Calculated properties

According to RPBE, Sc4Ir3Zn (I4/mmm) has an adsorption energy of atomic hydrogen at the GGA-RPBE level of -0.79 eV, an adsorption energy of atomic sulfur at the GGA-RPBE level of -2.17 eV and a hydrogen adsorption energy minus sulfur adsorption energy calculated with the RPBE functional of 1.39 eV.
At the HSE06 level, Hg₂Mo₂O₇ (P-1) shows a formation energy per atom of -1.48 eV atom⁻¹.